Simulation summary

At the phonons at Γ and the response to a field (r2SCAN+rVV10) level, Cs2NaNiPd2RhTe6 (C2/m, #12) (temperature: 300, bands: hse06, carriers: holes, doping: 19) shows a static relative permittivity supplied to AMSET of 14.2 and an effective energy of the polar optical phonons of 12 meV.
At the phonons at Γ and the response to a field (r2SCAN) level, BaLa2ZnS5 (I4/mcm) shows a static relative permittivity supplied to AMSET of 21.0 and an effective energy of the polar optical phonons of 31 meV.
At the phonons at Γ and the response to a field (r2SCAN) level, beryllium telluride (P6_3mc, #186) shows a static relative permittivity supplied to AMSET of 8.1 and an effective energy of the polar optical phonons of 61 meV.
At the phonons at Γ and the response to a field (r2SCAN+rVV10) level, Ir2Si3S3 (R-3, #148) (temperature: 900, bands: hse06, carriers: holes, doping: 19) shows a static relative permittivity supplied to AMSET of 14.6 and an effective energy of the polar optical phonons of 47 meV.
According to phonons at Γ and the response to a field (r2SCAN), ThCoBi (F-43m, #216) (temperature: 900, bands: hse06, carriers: holes, doping: 19) has a static relative permittivity supplied to AMSET of 37.6 and an effective energy of the polar optical phonons of 20 meV.
At the phonons at Γ and the response to a field (r2SCAN+rVV10) level, BiInSe3 (R3m, #160) shows a static relative permittivity supplied to AMSET of 38.6 and an effective energy of the polar optical phonons of 20 meV.
According to phonons at Γ and the response to a field (r2SCAN), CdZn7Se8 (F-43m, #216) has a static relative permittivity supplied to AMSET of 9.6 and an effective energy of the polar optical phonons of 30 meV.
According to phonons at Γ and the response to a field (r2SCAN), Cu2HfSe3 (C2/m, #12) (temperature: 900, bands: hse06, carriers: holes, doping: 19) has a static relative permittivity supplied to AMSET of 14.6 and an effective energy of the polar optical phonons of 22 meV.
At the phonons at Γ and the response to a field (r2SCAN) level, AgCuSiTe3 (Cc, #9) (temperature: 600, bands: hse06, carriers: electrons, doping: 19) shows a static relative permittivity supplied to AMSET of 14.6 and an effective energy of the polar optical phonons of 21 meV.
At the phonons at Γ and the response to a field (r2SCAN) level, stannite CuZn2GaSe4 (I-42m, #121) shows a static relative permittivity supplied to AMSET of 10.4 and an effective energy of the polar optical phonons of 30 meV.
At the phonons at Γ and the response to a field (r2SCAN+rVV10) level, TlIn3S3 (Pnnm, #58) (temperature: 300, bands: hse06, carriers: electrons, doping: 19) shows a static relative permittivity supplied to AMSET of 19.7 and an effective energy of the polar optical phonons of 23 meV.
According to phonons at Γ and the response to a field (r2SCAN), SrLa2C6 (P2_1/c, #14) (temperature: 900, bands: hse06, carriers: electrons, doping: 19) has a static relative permittivity supplied to AMSET of 22.6 and an effective energy of the polar optical phonons of 41 meV.